Computed values

[DFT (PBEsol)] trigonal Al3P2As [P3m1, trigonal]: elastic stiffness constant C13 = 43.71 GPa, elastic stiffness constant C33 = 157.7 GPa, elastic stiffness constant C44 = 38.37 GPa, VRH Poisson's ratio = 0.274, HV (empirical estimate) = 6.584 GPa, longitudinal sound velocity vl (polycrystalline) = 7.022 km s⁻¹
[r2SCAN meta-GGA] Ag3IBr2 [P-3m1]: elastic stiffness constant C13 = 36.65 GPa, elastic stiffness constant C33 = 52.57 GPa, elastic stiffness constant C44 = 12.52 GPa
[PBE+D3(BJ)] trigonal niobium diselenide (NbSe2) [P-3m1, trigonal], using the NbS2 cell parameters: elastic stiffness constant C13 = 63.38 GPa, elastic stiffness constant C33 = 187.8 GPa, elastic stiffness constant C44 = 68.49 GPa, VRH Poisson's ratio = 0.242
[DFT (PBEsol)] trigonal YScGaN3 [P3m1, trigonal]: elastic stiffness constant C13 = 100.2 GPa, elastic stiffness constant C33 = 378.1 GPa, elastic stiffness constant C44 = 79.14 GPa, VRH Poisson's ratio = 0.319, longitudinal sound velocity vl (polycrystalline) = 7.173 km s⁻¹, aggregate shear-wave velocity VS = 3.695 km s⁻¹